Simulation summary

ReMoS3Se (P3m1)
functional: PBE
remark: doubtful: it includes the strain energy of another functional's geometry
formation energy: -0.50 eV per atom